Simulation summary

r²SCAN+D4 run on Yb2Ni12P7 (P-6) finished: spin moment of Ni = 0.00 μB
RPBE run on Ni2TiAl (Fm-3m) finished: spin moment of Ni = 0.00 μB